trigonal Cd2 Mg1 S3 [P3m1], biaxial ε_∥ = -3%, (0001) plane / r2SCAN meta-GGA / wavenumber of the lowest-lying optical phonon at the Brillouin zone centre (negative if imaginary) 25.82 cm⁻¹ / mean high-frequency relative permittivity 4.829 / long-wavelength index of refraction (isotropic average) 2.197
tetragonal Pt1 Te1 [P4₂/mmc] / DFT (PBEsol) / a 3.934 Å / lattice constant c 6.757 Å / crystallographic density D_x 10.25 g/cm3 / average nearest-neighbor distance 2.593 Å